First-principles data

1. 2H-tungsten(IV) sulfide, rhenium incorporated on the tungsten sublattice: HSE06 (remark: the donor level of Re_W is probably too deep) (+/0) thermodynamic transition level above the valence band edge 1.06 eV, (+/0) thermodynamic transition level below the conduction band edge 0.44 eV, (0/-) thermodynamic transition level above the valence band edge 1.47 eV, (0/-) thermodynamic transition level below the conduction band edge 0.03 eV
2. In(SeO$_3$)(OH) (P-1, triclinic), magnesium incorporated on the indium sublattice, site 2i at 0.31 0.69 0.49: DD-RSH-CAM (2+/+) thermodynamic transition level above the valence band edge 1.25 eV, (2+/+) thermodynamic transition level below the conduction band edge 5.63 eV, (+/-) thermodynamic transition level above the valence band edge 2.08 eV, (+/-) thermodynamic transition level below the conduction band edge 4.81 eV
3. ZnBeGe2N4 (I-4), N vacancy: DD-RSH-CAM (+/0) thermodynamic transition level above the valence band edge 3.05 eV, (+/0) thermodynamic transition level below the conduction band edge 1.31 eV, (0/-) thermodynamic transition level above the valence band edge 3.68 eV, (0/-) thermodynamic transition level below the conduction band edge 0.69 eV
4. o-phosphoric anhydride, nitrogen incorporated on the oxygen sublattice, site 16b at 0.07 0.36 0.47: DD-RSH-CAM (0/-) thermodynamic transition level above the valence band edge 4.36 eV, (0/-) thermodynamic transition level below the conduction band edge 6.40 eV
5. CdBeSe$_2$ (Pna2$_1$, orthorhombic), selenium antisite on the cadmium site: HSE06 (remark: further charges may be stable) (2+/+) thermodynamic transition level above the valence band edge 0.08 eV, (2+/+) thermodynamic transition level below the conduction band edge 2.73 eV, (+/0) thermodynamic transition level above the valence band edge 0.56 eV, (+/0) thermodynamic transition level below the conduction band edge 2.25 eV, (0/2-) thermodynamic transition level above the valence band edge 1.81 eV, (0/2-) thermodynamic transition level below the conduction band edge 1.00 eV
6. trirhenium nonaiodide (P2$_1$/m, monoclinic), tellurium incorporated on the iodine sublattice, site 4f at 0.15 0.59 0.98: r2SCAN+rVV10 with HSE06 band edges (+/0) thermodynamic transition level above the valence band edge 0.11 eV, (+/0) thermodynamic transition level below the conduction band edge 1.22 eV, (0/-) thermodynamic transition level above the valence band edge 1.01 eV, (0/-) thermodynamic transition level below the conduction band edge 0.32 eV
7. Ca$_2$Al$_2$Hf$_2$O$_9$ (Pbcn, orthorhombic), nitrogen incorporated on the oxygen sublattice, site 4c at 0 0.48 0.25: r2SCAN with HSE06 band edges (+/0) thermodynamic transition level above the valence band edge 1.55 eV, (+/0) thermodynamic transition level below the conduction band edge 5.30 eV, (0/-) thermodynamic transition level above the valence band edge 2.49 eV, (0/-) thermodynamic transition level below the conduction band edge 4.35 eV
8. cubic barium metastannate, interstitial hydrogen: HSE06 (+/0) thermodynamic transition level above the valence band edge 2.51 eV, (+/0) thermodynamic transition level below the conduction band edge 0.00 eV
9. Na$_2$Cu$_2$ZrS$_4$ (C2/m, monoclinic), niobium incorporated on the zirconium sublattice: r2SCAN with HSE06 band edges (+/0) thermodynamic transition level above the valence band edge 0.23 eV, (+/0) thermodynamic transition level below the conduction band edge 0.50 eV
10. monoclinic zirconium(IV) oxide (P2$_1$/c, monoclinic), gallium incorporated on the zirconium sublattice paired with silicon incorporated on the zirconium sublattice: r²SCAN (remark: the host may rearrange around Ga_Zr–Si_Zr(+1)) (+/0) thermodynamic transition level above the valence band edge 0.00 eV
11. neodymium(III) iodate (P2$_1$/c, monoclinic), magnesium incorporated on the neodymium sublattice: r2SCAN with HSE06 band edges (remark: further charges may be stable; 4f levels left out) (2+/+) thermodynamic transition level above the valence band edge 1.02 eV, (2+/+) thermodynamic transition level below the conduction band edge 3.89 eV, (+/-) thermodynamic transition level above the valence band edge 1.19 eV, (+/-) thermodynamic transition level below the conduction band edge 3.72 eV
12. SrCaF$_4$ (R-3m, rhombohedral), strontium self-interstitial: HSE06 (remark: further charges may be stable) (2+/+) thermodynamic transition level above the valence band edge 8.08 eV, (2+/+) thermodynamic transition level below the conduction band edge 0.96 eV, (+/0) thermodynamic transition level above the valence band edge 8.51 eV, (+/0) thermodynamic transition level below the conduction band edge 0.53 eV